{"compound": "MnGa", "space_group": "No. 123", "system": "using the TiGa cell parameters", "method": "LDA", "magnetization M [μB/atom]": 1.30}
{"compound": "ordered Sn₀.₅Si₀.₅O₂", "space_group": "No. 65", "system": "ε_biax = -1.5% in the (001) plane, all other strains zero", "method": "LDA", "lowest q = 0 optical phonon frequency ν_opt (minus sign if imaginary) [cm-1]": 107.9}
{"compound": "HfZr₂TiO₈", "space_group": "No. 82", "system": "(001) plane strained biaxially by +1%", "method": "PBEsol", "strain energy [meV/atom]": 3.343, "average in-plane stress (tensile positive) [GPa]": 5.101}
{"compound": "sodium niobate", "space_group": "No. 160", "system": "shear strain of +2.25% between the [11̄00] and [112̄0] directions", "method": "PBEsol", "mean nearest-neighbor separation [Å]": 2.013, "minimum first-shell distance around Nb [Å]": 1.877, "longest Nb–X distance (X = first-shell neighbor) [Å]": 2.110}